Computed values

We ran r²SCAN on the 180° DW on (100) in o-ZrO2 (Pca21) (with the tetragonal pattern reversed and the polar layers in register, strained across the polar axis by 0% along a and +1.5% along b) (remark: not checked against measurements) and found that its wall energy is 291.9 mJ/m², its Eb for moving the whole wall by one step via oxygen crossing the cation plane is 13.8 mJ/m² and its polarization difference across the wall, with oxygen crossing the cation plane is 137.9 μC/cm².

When the 180° DW on (010) in o-Hf0.5Zr0.5O2 (Pca21) (with the tetragonal pattern reversed and the polar layers in register, which is locally Pbca, cations ordered in planes that alternate along c, at +1% biaxial strain across the polar axis) is calculated with r2SCAN+rVV10 (remark: not checked against measurements), the wall energy is -9 mJ/m², the Eb for moving the whole wall by one step via oxygen crossing the cation plane is 221.1 mJ/m², the field that removes the barrier for the whole wall to move at 0 K (with oxygen crossing the cation plane) is 14 MV/cm, the polarization difference across the wall, with oxygen crossing the cation plane is 136.8 μC/cm² and the dilation across the domain wall is -3 pm.

When the (21-30) 180° domain wall in wurtzite Al0.870B0.130N (IDB* structure, kink-kink separation 2.5 cells, kink-mediated wall motion using the existing kinks, one random occupation of 216 sites) is calculated with LDA on r2SCAN+rVV10 geometries (remark: not checked against measurements), the wall energy is 325 mJ/m².

When the (11-20) 180° domain wall in wurtzite Zn0.833Cd0.167O ((11-20) armchair IDB, one 240-site random-alloy cell) is calculated with LDA on r2SCAN+rVV10 geometries (remark: not checked against measurements), the wall energy is 197 mJ/m² and the mean barrier for sideways motion of the flat domain wall by one step is 143 mJ/m².

When the 180° DW on (010) in o-HfO2 (Pca21) (with the tetragonal pattern reversed and the polar layers in register, which is locally Pbca, strained across the polar axis by +3% along a and 0% along b) is calculated with LDA on r2SCAN+rVV10 geometries (remark: not checked against measurements), the wall energy is -17.7 mJ/m² and the Eb for moving the whole wall by one step via oxygen crossing the cation plane is 226.7 mJ/m².

We ran r²SCAN on the (31-40) 180° domain wall in wurtzite InN (an IDB* broken by a kink at every 3.5 cells, which steps forward by shifting these kinks along) (remark: not checked against measurements; one structure has almost no gap) and found that its wall energy is 231 mJ/m² and its Ea for one-step motion of the whole domain wall, per unit area is 98.6 mJ/m².

When the 180° domain wall on (21-30) in wurtzite Ga0.630Sc0.370N (an IDB* with a kink every 2½ cells, whose step moves those kinks, one random arrangement of 216 sites) is calculated with LDA on r2SCAN+rVV10 geometries (remark: not checked against measurements), the wall energy is 221 mJ/m².

When the 180° domain wall on (100) in tetragonal PbTiO3 (held at its room-temperature lattice) is calculated with r²SCAN (remark: not checked against measurements), the wall energy is 191.3 mJ/m², the Ea for one-step motion of the whole domain wall, per unit area is 98.1 mJ/m² and the polarisation difference between the two domains separated by the wall is 185.2 μC/cm².